Calculated properties

- GdPt2Si2 (P4/nmm), (100) surface, 8.3 Å film: HSEsol E_vac − E_F 4.37 eV